Simulation summary

Formula, System, Method, Zero point energy (ZPE) [eV]
gaseous Mo(CO)5(OH2)⁺, "doublet, cation of: aquapentacarbonylmolybdenum", ωB97X-D3(BJ), 1.783
gaseous AlCl2(NEt2)⁺, "doublet, cation of: dichloro(diethylamido)aluminium", ωB97X-D3(BJ), 3.847
gaseous Rh(EtCp)(CO)⁺, "doublet, cation of: carbonyl(ethylcyclopentadienyl)rhodium", ωB97X-D3(BJ), 4.076
gaseous Ni(CO)2(NH3), name: amminedicarbonylnickel, ωB97X-D3(BJ), 1.473